First-principles data

La3Ni4Zn4 (space group Immm) / r²SCAN / optical absorption per unit volume of a small spherical particle in water between 400 and 700 nm 16 μm²/μm³ / optical absorption per unit volume of a small spherical particle in water between 700 and 1350 nm 4.5 μm²/μm³
Ca8AgSn2 (space group C2/m) / r²SCAN / ⟨q_Bader⟩(Ca) 1.16 e / ⟨q_Bader⟩(Ag) -3.58 e / ⟨q_Bader⟩(Sn) -2.84 e
Zr5In3S (space group P6_3/mcm) / r²SCAN / stiffness matrix element C11 214 GPa / stiffness matrix element C12 77.1 GPa / stiffness matrix element C13 57.0 GPa / stiffness matrix element C33 197 GPa / stiffness matrix element C44 69.1 GPa
Zr6Ru5Zn (space group Immm) / r²SCAN / partial DOS of Zr 4d states at EF per eV and Zr atom 0.34 / partial DOS of Ru 4d states at EF per eV and Ru atom 0.24 / partial DOS of Zn 3d states at EF per eV and Zn atom 0.012